compound	space group	case	theory	total magnetic moment per cell [Bohr magnetons]	largest single-site spin moment (m_max) [Bohr magnetons]
gamma-GaSe	-	rhodium-for-gallium substitution (site 1 of 2), on 1 of 14 sublattice sites	LDA	1.963	0.880
BiTeO₃I	P2₁/c, no. 14	tin-for-bismuth substitution, on 1 of 4 sublattice sites	rVV10	0.993	0.184
Cs₂GeBr₆	Fm3̄m, no. 225	neutral bromine-on-germanium antisite, periodic cell with 36 atoms	PBEsol+D3(BJ)	1	0.369
NiTa2O6	P42/mnm	Cr substituting for Ni, 25% Cr	PBEsol	8.094	2.494